Calculated properties

Q: What does r2SCAN+D3(BJ)-ATM give for the point defect N_{O} in cubic SrTiO3 (1 out of 24)?
A: The substitution energy is 5.59 eV.

Q: What does PET-OMat-S (machine-learned potential) give for the point defect Ga_{Sb} in Mg4InSb (R-3m, No. 166) (1 out of 4)?
A: The substitution energy is 0.44 eV.

Task: estimate the PET-OMat-S (machine-learned potential) result for the point defect Ga_{Ge} in GeSi2O6 (C2, No. 5) (1 out of 4).
Answer: substitution energy 1.24 eV

Q: What does DFT (PBEsol) give for the point defect As_{Sn} in A15 Nb3Sn (1 out of 8)?
A: The substitution energy is -0.75 eV.

Task: estimate the DFT (PBE) result for the point defect Ga_{Zn} (site 2 of 4) in Mg3Zn5O8 (Cm, No. 8) (1 out of 10).
Answer: substitution energy 0.02 eV

Task: estimate the r2SCAN+D3(BJ) result for the point defect Br_{Te} (next to 4 Hg) in CdHg2Te3 (P3m1, No. 156) (1 out of 12) (remark: doubtful: it includes the strain energy of another functional's geometry).
Answer: substitution energy -0.04 eV

Q: What does PET-OMat-S (machine-learned potential) give for the point defect Se_{Sb} (next to 1 Al and 3 In) in In2AlAsSb2 (P3m1, No. 156) (1 out of 8)?
A: The substitution energy is -0.78 eV.

Q: What does optB88-vdW give for the point defect B_{Si} (site 3 of 3) in Ge7Si3 (Cm, No. 8) (1 out of 9) (remark: doubtful: it includes the strain energy of another functional's geometry)?
A: The substitution energy is 0.76 eV.

Task: estimate the PBE+D3(BJ) result for As substituting for S in 2H-MoS2 (P63/mmc) (under +0.75% of biaxial strain in the (0001) plane, 1 in 16).
Answer: substitution energy 1.93 eV

Q: What does PET-OMat-S (machine-learned potential) give for the point defect P_{Si} (site 3 of 4) in SnSi7 (P-4m2, No. 115) (1 out of 28)?
A: The substitution energy is 0.22 eV.

Q: What does DFT (PBE) give for the point defect Bi_{Se} (site 3 of 4) in HfZr2S2Se4 (P3m1, No. 156) (1 out of 16) (remark: doubtful: it includes the strain energy of another functional's geometry)?
A: The substitution energy is 2.65 eV.

Q: What does MACE-MPA-0 (machine-learned potential) give for the point defect Cd_{Ga} in GaAlB2N4 (P3m1, No. 156) (1 out of 4)?
A: The substitution energy is 3.80 eV.

Task: estimate the SCAN result for the point defect Zn_{Ga} (site 2 of 4) in CdGa4As4Se (Cm, No. 8) (1 out of 12) (remark: doubtful: it includes the strain energy of another functional's geometry).
Answer: substitution energy 0.73 eV

Q: What does PET-OMat-S (machine-learned potential) give for the point defect Sr_{Na} (site 2 of 2) in Na2Cd3S4 (P-43m, No. 215) (1 out of 8)?
A: The substitution energy is -1.48 eV.

Q: What does PET-MAD-S 1.6 (machine-learned potential) give for the point defect Au_{Cu} in Pt3CuAl4 (R3, No. 146) (1 out of 4)?
A: The substitution energy is -0.08 eV.

Task: estimate the DFT (r2SCAN) result for Cu substituting for Ru in RuCoAl2 (Fm-3m) (1 in 8) (remark: doubtful).
Answer: substitution energy 0.68 eV